DFT results

Calculations on Sn3PtS8 [R-3m] ((0001)-plane biaxial strain: +0.8%) with PBE yield a cell volume per atom of 24.0 Å³/atom.
With PBEsol, we obtain for cubic perovskite PbTiO3 (starting symmetry: Pmmm) an E_form of -2.40 eV atom⁻¹. In the lab, PbTiO3 (distorted CaTiO3 type, P4mm) shows a formation enthalpy of -286.5 kcal/mol, or -2.485 eV/atom (298 K).
With MACE-MPA-0 (machine-learned potential), we obtain for AlB2N3 [Amm2] (remark: doubtful: it includes the strain energy of another functional's geometry) an E_form of -0.99 eV atom⁻¹.
Calculations on YAlB2N4 [P3m1] with LDA yield a DOS near EF (about ±0.4 eV) of 0.327 states/eV per atom.
Calculations on TaVCSn [Pmm2] with PBE yield a DOS near EF (about ±0.2 eV) of 0.570 states/eV per atom.
With EAM (force field), we obtain for TiTaCo6 [P4/mmm] (remark: without LO-TO splitting) a top zone-centre optical mode of 325 cm-1.
Calculations on L10 FeNi [P4/mmm] with PBE yield a free-carrier plasma energy in the c direction of 6.162 eV, a bulk resistivity × MFP, directional mean of 7.227 10⁻¹⁶ Ω m², a basal-plane ρλ of 6.861 10⁻¹⁶ Ω m² and a ρλ along the c-axis of 8.090 10⁻¹⁶ Ω m².
Calculations on In8TeSSe6 [Cm] ((100)-plane biaxial strain: -1.6%) with r2SCAN+D3(BJ) yield a longest In bond length in the first coordination shell of 2.786 angstrom.